According to HSE06, Sc₃NiZn₂ in #123 has a computed band gap of 0.00 eV. According to HSE06, a neutral gold vacancy in Mg₂Au₂Ag in #127 (30-atom cell, from the pure elements) (remark: doubtful: it includes the strain energy of another functional's geometry) has a formation energy of 0.82 eV. According to HSEsol, CaNiIn2 in Cmcm has a computed band gap of 0.00 eV. At the HSE03 level, a (101)-oriented slab of Ti₄PtZn (about 9 Å thick, with Hf for the outermost Ti) shows a computed band gap of 0.00 eV.